DFT results

At the RPBE//rev-vdW-DF2 level, the breakup of surface-bound HCOOH into adsorbed HCO and OH fragments on the (10$\bar{1}$5) face of ruthenium already carrying 8.9 CO per square nanometer (1.35 nm² cell) (remark: not checked against measurements; the layer rearranges into a higher form than its reference, and a lower one may exist; the search may have missed a lower arrangement of the layer) shows a surface reaction energy ΔE, each adsorbate in its own cell of 0.29 eV.